Computed values

| Compound | Space group | Theory | Remark | Mixing enthalpy with respect to R-3m CoNiSi4 and R-3m IrNiSi4 [meV/atom] |
|---|---|---|---|---|
| Ni2IrCoSi8 | R-3m | MACE-MPA-0 (machine-learned potential) | doubtful: the cell and its end members may not have kept one structure | 7.029 |